Within r2SCAN, CaZnIn5 in P4/mmm, tetragonal is found to have a plasma frequency of 7.02 eV, a rms Fermi velocity of 11.1 ×10⁵ m/s, a resistivity times mean free path of 11.7 ×10⁻¹⁶ Ω m², a lowest plasma frequency of 6.54 eV, a highest plasma frequency of 7.25 eV and a resistivity times mean free path along best axis of 11.2 ×10⁻¹⁶ Ω m². Within r2SCAN, BaPd2Si in Pmmn, orthorhombic is found to have a plasma frequency of 3.96 eV, a rms Fermi velocity of 6.27 ×10⁵ m/s, a resistivity times mean free path of 21.4 ×10⁻¹⁶ Ω m², a lowest plasma frequency of 1.14 eV, a highest plasma frequency of 4.86 eV and a resistivity times mean free path along best axis of 14.5 ×10⁻¹⁶ Ω m².